[HSE06] gallium nitride (GaN), pair made of an iron-for-gallium substitution and a missing nitrogen atom, charge 0, spin 2, about Cs symmetry, nucleus: Ga with 3 N at 1.94 Å, 3.08 Å from the atom with the most spin (remark: the isotropic part lacks core polarization): isotropic hyperfine parameter a(⁶⁹Ga) = 10.7 MHz, dipolar hyperfine coupling T(⁶⁹Ga) (A∥ = A_iso + 2T) = 1.05 MHz